DFT results

We ran HSE on HfPt2Si2 (I4/mmm) and found that its cell volume per atom is 15.9 Å³/atom.

When Ag3SO4F (P-43m) (-3% uniaxial strain along [110]) is calculated with HSE, the cell volume per atom is 14.3 Å³/atom.

We ran HSE on K₂SnH₆ (P-3m1, No. 164) and found that its computed smallest valence-to-conduction band gap at the same k-point is 2.183 eV.

We ran HSE on InGa₅B₂As₈ (R3m, No. 160) and found that its cell volume per atom is 21.2 Å³/atom.